Calculations on ilmenite-type MgGeO3 (R-3) with an optimally tuned hybrid (PBE-based, with a spin-orbit correction) yield a theoretical band gap indirectness (E_dir − E_g) from the optimally tuned hybrid of 0.12 eV.

Calculations on CBTS (BaCu2SnS4) (P3121, No. 152) with an optimally tuned hybrid (PBE-based, with a spin-orbit correction) yield a theoretical band gap indirectness (E_dir − E_g) from the optimally tuned hybrid of 0.01 eV.